{"compound": "ZnO (zinc oxide)", "system": "uniaxially strained by +2% along [0001]", "method": "DFT-PBE", "ΔE vs. the undeformed cell [meV per atom]": 2.138, "uniaxial stress (+ tensile, − compressive) [GPa]": 3.002}